Task: estimate the WC result for ordered Rb0.5K0.5Se0.5S0.5 [P3m1, no. 156].
Answer: formation energy -0.93 eV per atom

Task: estimate the WC result for GeHfN4Sn2 [Cm, no. 8] (remark: doubtful: it includes the strain energy of another functional's geometry).
Answer: formation energy -0.38 eV per atom

Task: estimate the DFT-PBEsol result for Cd2Hg2SSeTe2 [Cmm2].
Answer: formation energy -0.31 eV per atom

Q: What does mBEEF give for ordered ScP0.25Sb0.75 [Cmmm, no. 65]?
A: The formation energy is -1.13 eV per atom.

Task: estimate the DFT-PBEsol result for CdMgO6TeZn [R3, no. 146].
Answer: formation energy -1.55 eV per atom

Q: What does DFT-PBEsol give for Ca2LaSe3 [Immm, no. 71]?
A: The formation energy is -1.99 eV per atom.

Task: estimate the DFT (LDA) result for ordered Mg0.5Zn0.5Se0.75Te0.25 [Pm, no. 6].
Answer: formation energy -0.83 eV per atom

Q: What does DFT-HSE06 give for AgMn2TlTe4 [I-42m]?
A: The formation energy is -0.47 eV per atom.